{"formula": "NH2 adsorbed on Ru(0001) precovered with 1.3 chd per nm²", "case": "1.59 nm² cell, chd: 1,3-cyclohexadiene", "xc": "rev-vdW-DF2", "remark": "this method missed its lab check on clean surfaces; the search may have missed a lower arrangement of the layer; the clean surface's cell may differ in width", "adsorption energy difference from the bare surface (positive if weaker) [eV]": 0.13}
{"formula": "MoCl5 adsorbed on Mo(110) precovered with 14.3 Zn per nm²", "case": "1.12 nm² cell", "xc": "RPBE//rev-vdW-DF2", "remark": "the same calculation in rev-vdW-DF2 missed its lab check on clean surfaces; an adsorbed state may be short-lived; it may split as it lands", "adsorption energy difference from the bare surface (positive if weaker) [eV]": 2.82}